crystal & space group & case & theory & result \\
\hline
HfSeTe & P3m1 & sheet, 1 layer & PW91 & work function 4.84 eV \\
WSSe & No. 164 & sheet, 2 monolayers & PBE+D3(BJ) & mean distance to the nearest neighbour 2.453 Å; height between the outermost atoms 9.450 Å; mean spacing of the layers 6.129 Å \\